Computed values

Q: What does rev-vdW-DF2 give for ordered ReSe1.25Te0.75 (space group #156) (remark: doubtful: it relaxed to a cell whose proportions differ from the given one's by over 8%)?
A: The energy of formation is 0.05 eV per atom.

Q: What does GGA-PBEsol give for Sc6UO12 (space group R-3)?
A: The energy of formation is -3.53 eV per atom.